Computed values

a (001)-oriented YCo2In surface (Pmma) (top layer In, then Y) was studied in r2SCAN meta-GGA, where its moment within spheres of topmost atoms (Co) equals 1.80 μB.

Within r2SCAN meta-GGA, the (10-1) surface of La4Co2Sn5 (C2/m) (ending in Sn over La) is found to have a moment within spheres of topmost atoms (Co) of 1.79 μB.

Within r2SCAN meta-GGA, the (100) surface of Ti4AlBi2 (I4/mcm) (ending in Ti over Bi) is found to have a moment within spheres of topmost atoms (Ti) of 0.90 μB.

a (10-11)-oriented Mn2Co4GaSi surface (R-3m) (top layer a half layer of Ga, then Co) was studied in r2SCAN meta-GGA, where its moment within spheres of topmost atoms (Co) equals 1.57 μB and its moment within spheres of topmost atoms (Mn) equals 3.68 μB.

Within r2SCAN meta-GGA, a (311)-oriented Y2CuO4 surface (Cmce) (top layer a half layer of O, then 2 O and O) is found to have a moment within spheres of topmost atoms (Cu) of 0.46 μB.

Within r2SCAN meta-GGA, a (001)-oriented UFeSi surface (Pnma) (top layer U, then Si) is found to have a moment within spheres of topmost atoms (U) of 1.94 μB and a moment within spheres of topmost atoms (Fe) of 0.94 μB.

a (110)-oriented Ba3AlO surface (Pm-3m) (top layer a half layer of Ba, then BaAlO) was studied in r2SCAN+rVV10, where its moment within spheres of topmost atoms (Al) equals 0.29 μB.

a (100)-oriented rutile VO2 surface (P4_2/mnm) (top layer O, then V) was studied in r2SCAN meta-GGA, where its moment within spheres of topmost atoms (V) equals 0.48 μB.

Within r2SCAN meta-GGA, a (001)-oriented DyCoC surface (P4_2/mmc) (top layer a half layer of Dy, then CoC) (remark: 4f moments left out) is found to have a moment within spheres of topmost atoms (Co) of 1.31 μB.

Within r2SCAN meta-GGA, a (103)-oriented CoNi5 surface (P4/mmm) (top layer CoNi5, then CoNi5) is found to have a moment within spheres of topmost atoms (Ni) of 0.84 μB and a moment within spheres of topmost atoms (Co) of 2.03 μB.

a (001)-oriented Gd5Ru2 surface (C2/c) (top layer GdRu, then Gd) was studied in r2SCAN meta-GGA, where its moment within spheres of topmost atoms (Ru) equals 0.43 μB and its moment within spheres of topmost atoms (Gd) equals 7.10 μB.

Within r2SCAN meta-GGA, a (10-10)-oriented Ba5Cr5O14 surface (P-3m1) (top layer O (out of Ba2CrO2), then Ba2CrO (out of Ba2CrO2) and O) is found to have a moment within spheres of topmost atoms (Cr) of 0.52 μB.

Within r2SCAN+U, the (011) surface of MgCo2(PO4)2 (P21/c) (ending in O over Co, O, P and O) is found to have a moment within spheres of topmost atoms (Co) of 2.47 μB.

a (0001)-oriented Fe3SnGe surface (R-3m) (top layer a half layer of Sn, then Fe3Ge) was studied in r2SCAN meta-GGA, where its moment within spheres of topmost atoms (Fe) equals 2.74 μB.

Within r2SCAN meta-GGA, a (102)-oriented GdZnAsO surface (P4/nmm) (top layer ZnO, then As) is found to have a moment within spheres of topmost atoms (Gd) of 6.83 μB.

Within r2SCAN meta-GGA, a (001)-oriented CaFe2As2 surface (I4/mmm) (top layer a half layer of Ca, then As) is found to have a moment within spheres of topmost atoms (Fe) of 2.83 μB.

a (010)-oriented AgCrP2S6 surface (P2/c) (top layer Ag, then 2 S) was studied in r2SCAN+rVV10, where its moment within spheres of topmost atoms (Cr) equals 2.71 μB.

Within r2SCAN+U, a (100)-oriented TiV2O4 surface (Fd-3m) (top layer a half layer of V2O4, then Ti) is found to have a moment within spheres of topmost atoms (V) of 1.72 μB.

Within r2SCAN+rVV10, the (012) surface of C20H28N8Na2NiO6 (P-1) (ending in H (out of 3 H) over NH (out of CNH), C (out of C2NH2), CH, CNH2 (out of C2NH2), OH, C (out of CNH), C2O, 2 H (out of 3 H) and Na) is found to have a moment within spheres of topmost atoms (Ni) of 1.61 μB.

Within r2SCAN meta-GGA, the (100) surface of Cr3GeN (P-421m) (ending in Cr over CrGeN) is found to have a moment within spheres of topmost atoms (Cr) of 2.87 μB.

Within r2SCAN meta-GGA, a (100)-oriented ZrFe2Zn20 surface (Fd-3m) (top layer a half layer of Fe2Zn2, then Zn) is found to have a moment within spheres of topmost atoms (Fe) of 2.96 μB.

Within r2SCAN meta-GGA, a (010)-oriented Y4Co4Ga surface (C2/m) (top layer Y4Co4Ga, then Y4Co4Ga) is found to have a moment within spheres of topmost atoms (Co) of 1.50 μB.

Within r2SCAN+U, a (001)-oriented NiVO3 surface (P-1) (top layer Ni, then 3 O) is found to have a moment within spheres of topmost atoms (Ni) of 1.53 μB and a moment within spheres of topmost atoms (V) of 0.72 μB.

Within r2SCAN meta-GGA, the (100) surface of EuCu (Pnma) (ending in Eu over Cu) is found to have a moment within spheres of topmost atoms (Eu) of 6.98 μB.